Calculated properties

r2SCAN meta-GGA predicts that the (001) facet of tetragonal YAgSnSb in P4/nmm has a γ_surf of 0.89 J/m^2.
r²SCAN+D3 predicts that the (11-1) facet of monoclinic BiTeSe4 in P2/m has a γ_surf of 0.27 J/m^2.